r²SCAN gives a (103)-oriented surface of SiW (P4/nmm) a work function of 4.50 eV.

r²SCAN predicts that the (10-12) surface of Ti4VGe3 (P-31m) has a work function of 4.26 eV.

r²SCAN gives a (130)-oriented surface of B₄Ir₄Sr (P4₂/n) a work function of 4.32 eV.

r²SCAN predicts that a (100)-oriented surface of MnPd₅Zn₂ (I4/mmm) has a work function of 4.57 eV.

r²SCAN predicts that the (131) surface of RbCu2S3 (Cmcm) has a work function of 4.52 eV.

r²SCAN predicts that the (10-10) surface of Zr5NiSb3 (P63/mcm) (no spin) has a work function of 4.10 eV.

r²SCAN predicts that the (010) surface of Sc3Ni2Zn3 (Cmcm) (no spin) has a work function of 3.27 eV.

r²SCAN predicts that the (110) surface of MnFeAl4 (P4/mmm) has a work function of 4.35 eV.